Formula & Space group & Case & Functional & Remark & Result \\
\hline
SrCaZn₂O₄ & P2₁/c & temperature: 300, mass of: Ca, mass: 173.0 & Boltzmann equation in r²SCAN, with Ca's mass set to 173 & - & directionally averaged κ_L at 300 K from the r2SCAN phonon BTE with one element's mass altered 2.08 W/(m·K); largest eigenvalue of κ_lat (r2SCAN, phonon BTE, T = 300 K, one element's mass altered) 2.50 W/(m·K); lattice thermal conductivity along the least conductive direction at 300 K (BTE, r2SCAN, one element's atomic mass modified) 1.77 W/(m·K); r2SCAN-BTE phonon thermal conductivity anisotropy factor (highest/lowest direction) at 300 K after changing the atomic mass of one element 1.42; orientationally averaged lattice thermal conductivity κ_l at 300 K with monoisotopic elements and mass substitution on one species (Peierls–Boltzmann equation, r2SCAN) 2.09 W/(m·K); mean phonon Γ/ω at 300 K (r2SCAN BTE, atomic mass of one species altered) 4.12 % \\
Ti₅Ta₇C₈ & R3m & - & r²SCAN & - & E_f -0.9 eV per atom \\
ZnSnN₂ & Pmc2₁ & temperature: 300 & Boltzmann equation in r²SCAN+rVV10 & - & average κ_lat (r2SCAN+vdW, 300 K) 56.3 W/(m·K); smallest eigenvalue of the κ_L tensor at 300 K (r2SCAN-BTE) 49.11 W/(m·K); κ_ph anisotropy ratio (max/min, 300 K, r2SCAN-BTE) 1.33; average relative linewidth ⟨Γ/ω⟩ at 300 K from the r2SCAN phonon Boltzmann equation 0.37 %; proportion of κ_L due to wave-like phonon tunnelling at 300 K (Boltzmann equation, r2SCAN) 0.16 % \\
perovskite MnVO3 & Pnma & - & r²SCAN & - & E_f -2.4 eV per atom \\
Na₃IrB & P1 & - & r²SCAN & - & volume per atom 23 Å³ per atom \\
AgBiSnS₃ & P3m1 & - & r²SCAN+rVV10 & - & volume per atom 23 Å³ per atom \\
HfTa3N4 & P-6m2 & - & r²SCAN & - & plasma frequency for light polarized along a 3.98 eV; b-axis plasma frequency 3.98 eV; ω_p (E ∥ c) 2.72 eV \\
Ca3Ga4C6 & P6/mmm & - & r²SCAN & - & E_f -0.4 eV per atom \\
TiW₇ & Im-3m & - & r²SCAN, for the best-conducting or the mean polarisation & above a zero of ε1 at 2.40 eV that is too damped to count & energy of the first plasmon for the polarisation of highest conductivity or averaged over polarisations 15.96 eV \\
columbite MgNb₂O₆ & - & - & r²SCAN & - & r2SCAN-BTE phonon thermal conductivity at 300 K, maximised over all directions 8.18 W/(m·K) \\
GeSiC2 & P3m1 & (10-10) surface & r²SCAN & - & surface energy γ 2.3 J/m² \\
YbFe₃NiSb₁₂ & R-3 & - & r²SCAN & - & E_f -0.1 eV per atom \\
Zn2SbI & I-42d & - & r²SCAN & - & rigidity modulus 15 GPa; Young's modulus 38 GPa \\
Rb2KAg9Au6 & Cmmm & - & r²SCAN & - & ρ(300 K) 15 micro-ohm cm \\
Mg₂AlNbO₆ & R3 & - & r²SCAN & - & bulk modulus 194 GPa \\
RbLiScIn₃Te₆ & R3m & spin-orbit: if heavy & the bands' velocities (r²SCAN, with PBEsol's spin-orbit correction) & - & bare plasma frequency from the r2SCAN functional, after any correction for spin-orbit effects 2.58 eV \\